Calculated properties

| Crystal | Symmetry | System | Functional | Remark | Result | experimental value |
|---|---|---|---|---|---|---|
| InGaZnO4 | R3m | Nb-on-Zn substitution (Nb_{Zn}), sublattice concentration 1/4 | PBEsol | doubtful: the moment doesn't fit the electron count, so bands are partly filled on this k-mesh | M_tot per cell 1.296 μ_B; max. atomic spin moment ms 0.559 μ_B | - |
| Au3Sb2 (010) | Ibam | 11.3 Å slab | LDA | - | electronic density of states near the Fermi level (within about 0.2 eV) 0.475 states/eV per atom | - |
| delafossite AgInO2 | - | As-on-In substitution (As_{In}), sublattice concentration 1/7 | PBE0 | - | calculated widest DOS gap near the Fermi level EF 2.420 eV; calculated energy gap between occupied and unoccupied states 2.420 eV | undoped AgInO2 (α, delafossite, R-3m): band gap 1.9 eV |
| CoNi4Cu5 | C2/m | (110) surface, 10.1 Å film | HISS | doubtful: it includes the strain energy of another functional's geometry | surface energy 0.8 J m⁻² | - |
| Ba2TiFeO6 | Fm-3m | vanadium-on-Ti substitution, sublattice concentration 1/4 | PBEsol | - | electronic density of states near the Fermi level (within about 0.4 eV) 0.370 states/eV per atom; spin polarization ratio near the Fermi energy -42.44 %; M_tot per cell 10.38 μ_B; max. atomic spin moment ms 2.301 μ_B | - |
| Na5GaGe2 | P21/m | Pb-on-Ga substitution (Pb_{Ga}), sublattice concentration 1/4 | r2SCAN | - | substitutional energy 1.0 eV | - |
| Ba5As2 | P-1 | neutral As vacancy, 28-atom cell | vdW-DF3-opt2 | - | electronic density of states near the Fermi level (within about 0.4 eV) 1.075 states/eV per atom | - |
| RhTeBr | P3m1 | free-standing 2D crystal, 1-layer | LDA | doubtful | E_vac − E_VBM 5.3 eV | - |
| Ti4NbCN4 | R3m | neutral N vacancy (site 4 of 4), 40-atom cell | r2SCAN | - | average outward displacement of the defect's nearest neighbors 0.004 Å; maximum host-atom displacement 0.054 Å | - |
| HfZr5In8 | Cmmm | - | PBEsol | - | average volume per atom 23 Å^3/atom | - |
| Pt4GaSi | P4/mmm | - | HSE06 | - | electronic density of states near the Fermi level (within about 0.4 eV) 0.137 states/eV per atom | - |
| Zr6CuAs2 | - | thin film exposing the (10-10) face, ca. 13 Å thick, in the ordered crystal's own setting, outermost Zr sites occupied by Nb | PBEsol | - | calculated band gap 0.0 eV | - |